DFT results

## Sc₂CHF [P3̄m1]
r2SCAN+rVV10 results
heat of formation: -1.7 eV per atom

## FeRu₃ [P6₃/mmc]
r2SCAN results
heat of formation: 0.1 eV per atom

## O₅SiSnZn [C2/c]
r2SCAN+rVV10 results
heat of formation: -2.3 eV per atom

## Bi₂CuInO₆ [P1]
r2SCAN+rVV10 results
heat of formation: -1.3 eV per atom

## O₃Sr₄ [C2/m]
r2SCAN results
heat of formation: -2.5 eV per atom

## AgNb₃O₁₁Sr₃ [Cmc2₁]
r2SCAN results
heat of formation: -2.9 eV per atom

## Sc2Te2Se [Cmc21]
r2SCAN+rVV10 results
heat of formation: -1.6 eV per atom

## C₃CaPd₅ [P3]
r2SCAN results
heat of formation: -0.2 eV per atom

## WZr [R3̄m]
r2SCAN results
heat of formation: -0.1 eV per atom

## Ca₃MoO₅ [C2/c]
r2SCAN results
heat of formation: -2.8 eV per atom

## HfO₆RuZn [P4₂nm]
r2SCAN results
heat of formation: -1.9 eV per atom

## MgN₆NiTi₄ [P2₁/m]
r2SCAN results
heat of formation: -1.5 eV per atom